We ran r²SCAN+rVV10//rev-vdW-DF2 on the reaction P2* → 2 P* on Ru(10-15) (remark: the same calculation in rev-vdW-DF2 missed its lab check; the saddle has no imaginary mode on a rigid slab) and found that its transition-state energy relative to the adsorbed reactant is 0.03 eV.
When the reaction AlCpCl* → AlCl* + (Cp)* on Al/Ir-terminated IrAl(110) is calculated with rev-vdW-DF2 (remark: this method missed its lab check), the transition-state energy relative to the adsorbed reactant is 0.44 eV.